First-principles data

AgGa2AsSe2 (I-4m2) by DFT-r2SCAN → density ρ 5.48 g/cm³, E_compound − E_competing phases 23 meV per atom, atomization energy per atom 3.23 eV atom⁻¹
Sc5SiSe5 (Cm) by DFT-r2SCAN → density ρ 4.42 g/cm³, atomization energy per atom 5.12 eV atom⁻¹, DOS at the Fermi level 0.256 per eV per atom
YCu2 (Imma) by DFT-r2SCAN → density ρ 6.76 g/cm³, E_compound − E_competing phases -16 meV per atom, atomization energy per atom 4.22 eV atom⁻¹, DOS at the Fermi level 0.60 per eV per atom
Pd5Al6 (Immm) by DFT-r2SCAN → density ρ 7.01 g/cm³, E_compound − E_competing phases 43 meV per atom, atomization energy per atom 4.65 eV atom⁻¹, DOS at the Fermi level 0.30 per eV per atom